Relaxed structures from a DFT study of La on Al's site next to interstitial H in Al2O3 (R-3c)

They can include metastable forms and reference structures, such as a clean host or a free molecule. Learned potentials proposed many of the starting structures, and made any amorphous part.

A periodic cell (Al75HLaO114, charge +1), relaxed in r2SCAN:
191
Lattice="4.7594 10.9914 -4.332 7.1392 -9.6175 -4.332 -11.8986 -1.3739 -4.332" pbc="T T T"
O -0.722 -1.502 -11.903
O 1.668 0.09 -11.897
O -0.913 1.325 -11.837
Al 0.02 -0.037 -11.044
Al 0.004 -2.752 -10.583
Al -2.354 1.348 -10.563
Al 2.374 1.36 -10.585
O 3.091 -2.844 -9.772
O 5.485 -1.266 -9.755
O 3.305 0.004 -9.753
O -4.017 1.284 -9.771
O 5.487 1.253 -9.752
O -1.657 2.862 -9.771
O -3.836 4.121 -9.771
O 0.895 4.126 -9.777
O -1.655 5.38 -9.769
O -1.651 -5.384 -9.747
O -3.775 -4.076 -9.737
O 0.91 -4.115 -9.749
O -1.629 -2.845 -9.735
O 0.731 -1.267 -9.74
O -4.023 -1.243 -9.747
O -1.454 -0.014 -9.721
O 0.729 1.253 -9.738
O 3.069 2.849 -9.745
Al -0.004 -5.497 -8.911
Al -4.644 -5.436 -8.872
Al -2.378 -1.372 -8.894
Al 2.381 -1.362 -8.914
Al 7.134 -1.347 -8.914
Al -4.768 2.75 -8.917
Al -0.002 2.747 -8.933
Al 4.706 2.713 -8.915
Al -2.377 6.871 -8.913
Al -4.716 -8.336 -8.356
Al -2.347 -4.088 -8.416
Al 2.348 -4.088 -8.432
Al -4.753 0.006 -8.423
Al -0.003 -0.001 -8.409
Al 4.764 0.01 -8.436
Al 9.532 -0.047 -8.417
Al -2.385 4.123 -8.423
Al 2.372 4.127 -8.425
Al -4.756 8.226 -8.42
O -5.528 -6.775 -7.681
O 4.04 -4.149 -7.67
O 8.796 4.056 -7.697
O -0.911 -9.623 -7.585
O -3.093 -8.371 -7.571
O -0.75 -6.758 -7.598
O -3.29 -5.489 -7.58
O 1.419 -5.488 -7.613
O -0.735 -4.224 -7.571
O -3.1 -2.622 -7.573
O 1.641 -2.624 -7.573
O 6.429 -2.612 -7.615
O -5.673 -1.359 -7.575
O -0.923 -1.364 -7.563
O 8.6 -1.376 -7.577
O 3.826 -1.343 -7.599
O -3.108 -0.103 -7.584
O 1.645 -0.105 -7.58
O 6.418 -0.096 -7.597
O -5.485 1.491 -7.592
O -0.741 1.495 -7.586
O 4.023 1.484 -7.588
O 8.791 1.468 -7.575
O 1.45 2.748 -7.598
O 6.201 2.742 -7.583
O -3.297 2.753 -7.587
O -5.488 4.01 -7.597
O -0.731 4.01 -7.604
O 4.011 4.008 -7.574
O -7.868 5.6 -7.572
O -3.109 5.602 -7.589
O 1.64 5.604 -7.588
O -5.681 6.862 -7.587
O -0.926 6.862 -7.588
O -3.105 8.122 -7.589
O -5.457 -4.207 -7.534
Al 2.295 -6.887 -6.796
Al 4.774 -2.67 -6.795
Al -4.767 5.497 -6.752
Al -0.009 5.491 -6.767
Al -7.147 -6.868 -6.728
Al -2.379 -6.876 -6.737
Al -4.742 -2.721 -6.722
Al -0.014 -2.737 -6.729
Al 9.53 -2.741 -6.731
Al -7.135 1.371 -6.746
Al -2.39 1.375 -6.744
Al 2.378 1.375 -6.747
Al 7.131 1.381 -6.737
Al 4.726 5.494 -6.722
Al -2.376 9.608 -6.747
Al 2.376 -9.614 -6.266
Al -0.024 -5.498 -6.251
Al -7.121 -1.379 -6.262
Al 2.374 -1.369 -6.261
Al -4.772 2.743 -6.274
Al 0.009 2.742 -6.315
Al -9.5 2.753 -6.261
Al 4.753 2.76 -6.263
Al -2.385 6.866 -6.259
Al 2.376 6.867 -6.262
Al -4.759 -5.46 -6.241
Al -2.38 -1.357 -6.25
Al 7.148 -1.351 -6.249
Al 7.103 6.854 -6.24
La 4.749 -5.516 -5.702
O 3.121 -8.1 -5.439
O 5.923 -7.28 -5.365
O 0.802 -6.954 -5.449
O -1.673 -5.609 -5.415
O 2.643 -5.591 -5.401
O 7.852 -5.631 -5.426
O -8.778 -4.04 -5.441
O -4.024 -4 -5.4
O 0.652 -3.976 -5.402
O 5.736 -3.637 -5.419
O 3.323 -2.768 -5.439
O -6.208 -2.745 -5.41
O -1.484 -2.725 -5.401
O -8.755 -1.522 -5.412
O -4.028 -1.476 -5.412
O 0.727 -1.479 -5.41
O 5.477 -1.349 -5.448
O -6.411 0.112 -5.426
O -1.65 0.132 -5.413
O 3.101 0.118 -5.42
O -8.589 1.371 -5.417
O -3.836 1.369 -5.443
O 0.917 1.385 -5.424
O 5.691 1.411 -5.416
O -6.413 2.635 -5.426
O 3.109 2.632 -5.423
O -1.628 2.682 -5.389
O -4.075 4.247 -5.447
O 0.744 4.23 -5.44
O 5.476 4.234 -5.411
O -1.453 5.482 -5.411
O 3.29 5.492 -5.414
O 0.727 6.772 -5.431
O 5.471 6.756 -5.399
O 3.105 8.326 -5.404
O 0.92 9.625 -5.416
Al -2.386 -4.117 -4.57
Al -9.445 -0.042 -4.565
Al -4.764 0.002 -4.586
Al 0.005 0.007 -4.577
Al 4.759 0.059 -4.582
Al 2.393 4.111 -4.581
Al -2.506 4.162 -4.572
Al 4.758 8.231 -4.563
Al 4.752 -8.379 -4.533
Al 2.27 -4.05 -4.542
Al 2.267 -6.87 -4.094
Al -4.761 -2.745 -4.083
Al -0.044 -2.733 -4.087
Al 4.816 -2.659 -4.101
Al -7.149 1.379 -4.104
Al -2.392 1.369 -4.092
Al 2.389 1.355 -4.105
H -0.582 3.411 -4.146
Al 4.756 5.495 -4.085
Al 0.056 5.571 -4.149
O 3.877 -4.153 -3.369
O -0.74 3.995 -3.371
O -5.487 -1.264 -3.251
O 4.038 -1.25 -3.253
O 1.469 -0.021 -3.262
O -5.507 1.243 -3.271
O -0.701 1.247 -3.259
O 4.034 1.265 -3.257
O -3.187 2.84 -3.339
O 1.686 2.838 -3.252
O 3.837 4.121 -3.25
O 1.654 5.388 -3.251
O 1.609 -5.373 -3.194
O -0.94 -4.121 -3.243
O -3.117 -2.859 -3.24
O 1.638 -2.854 -3.246
O -0.737 -1.265 -3.24
O -3.302 0 -3.246
Al -2.39 -1.384 -2.402
Al 2.399 -1.378 -2.406
Al 0.154 2.587 -2.309
Al 0.014 -0.061 -1.915
O 0.939 -1.406 -1.081
O -1.639 -0.193 -1.067
O 0.874 1.38 -1.088
